First-principles data

Task: estimate the r2SCAN result for SrCaNp2O8 [#12] (remark: the magnetic order is undecided).
Answer: net spin moment 0.00 μB/atom

Task: estimate the HSE06 result for Fr2SnAs2 [#72].
Answer: theoretical minimum vertical gap between the valence and conduction bands 1.64 eV

Q: What does r2SCAN give for La2Be2O5 [#15]?
A: The net spin moment is 0.00 μB/atom.

Task: estimate the r²SCAN+rVV10 result for MoSeI [#216].
Answer: density ρ 6.87 g/cm³, decomposition energy (negative if stable) -5 meV/atom and atomization energy per atom 3.99 eV atom⁻¹

Task: estimate the r2SCAN result for HfNbNi4Si4 [#123].
Answer: volume 13.1 A^3/atom

Q: What does r2SCAN give for ScTa2Au2 [#139]?
A: The formation energy is -0.24 eV atom⁻¹.

Q: What does r²SCAN+U give for FeAlAs2O8 [#47]?
A: The net spin moment is 0.00 μB/atom.

Q: What does r²SCAN+rVV10 give for CaPb3Se4 [#221]?
A: The density ρ is 7.16 g/cm³, the decomposition energy (negative if stable) is 10 meV/atom and the atomization energy per atom is 3.85 eV atom⁻¹.

Q: What does r²SCAN+U give for Mn2GeRuO6 [#146]?
A: The density ρ is 5.87 g/cm³ and the decomposition energy (negative if stable) is 32 meV/atom.

Q: What does PBE give for LaCoGe [P213]?
A: The formation energy is -0.57 eV atom⁻¹.

Q: What does HSE06 give for YBiTeSe2 [R3m]?
A: The theoretical bandgap is 1.44 eV.

Task: estimate the r²SCAN+rVV10 result for RbAgSe [#194].
Answer: formation energy -0.80 eV atom⁻¹

Task: estimate the r2SCAN result for NaYTc2O6 [#11].
Answer: formation energy -2.31 eV atom⁻¹

Q: What does r²SCAN+rVV10 give for HgB2O3F2 [#36]?
A: The volume is 10.2 A^3/atom.

Task: estimate the r2SCAN result for MnFeGe [#129].
Answer: site magnetic moment (max.) 3.27 Bohr magnetons, magnetic polarization J 1.57 T, abs((N_↑ − N_↓)/(N_↑ + N_↓)) at EF 15 % and ferromagnetic stabilization energy relative to the lowest competing magnetic order 11 meV per magnetic atom

Task: estimate the r2SCAN result for Fe7Pt2Ga [#65].
Answer: formation energy -0.15 eV atom⁻¹